- triclinic K₂LiTa₆O₂₄P₃ (P1, no. 1): r2SCAN E_coh with spin-orbit coupling 6.39 eV/atom
- orthorhombic UCs₂F₈ (Imm2, no. 44): r²SCAN shifted to the HSE06 gap direct absorption onset at α = 1 μm⁻¹ 4.65 eV, calculated optical absorption onset relative to Eg 0.02 eV, direct absorption onset at α = 10 μm⁻¹ 4.75 eV, linear absorption coefficient (direct transitions, 589 nm) 0.00 per μm, theoretical maximum power conversion efficiency of a 0.5 μm thick solar cell from direct absorption 0.0 %